Within LAK on r²SCAN geometries, an O atom (of a hydroxyl; neighbours In at 2.29 Å (which has 6 O), In at 2.32 Å (5 O), In at 2.37 Å (4 O); H at 0.977 Å; 0.98 Å from the defect) at interstitial H (charge -1; as a hydroxyl; nearest metals In at 2.7 Å, In at 2.8 Å, In at 2.8 Å, Ga at 2.9 Å and Zn at 3.3 Å) in amorphous mixed oxide of indium, gallium and zinc in the atomic proportions 3:1:2 (remark: such values missed their lab check; a learned potential made the glass; it may ionize in a larger cell; metals trap two of the electrons, and in HSE06 such forms are almost never as stable as charge +1) is found to have a ¹⁷O C_Q of -6.09 MHz and an EFG asymmetry parameter η of 0.19. Within PBEsol, the Σ51 (1 1 10)[1-10] symmetric tilt grain boundary in bcc W (remark: not checked against measurements) is found to have a work of separation (W_sep) of 6.34 J m⁻².